Simulation summary

## YScZn2Ga2 in P-3m1
DFT-PBEsol results
volume per atom: 18.2 Å³/atom